DFT results

low-density amorphous structure of InGaZnO4 at 5.24 grams per cubic centimetre, O atom (bonded to 3 In; 3.18 Å from the defect) at interstitial H (charge -1; as a hydroxyl; nearest metals In at 2.6 Å, In at 2.6 Å, Ga at 2.7 Å, Ga at 2.8 Å and In at 2.8 Å) by HSE06 on r2SCAN geometries (remark: such values missed their lab check; a learned potential made the glass; metals trap two of the electrons, and in HSE06 such forms are almost never as stable as charge +1) -> C_Q (e²qQ/h) of ¹⁷O 5.56 MHz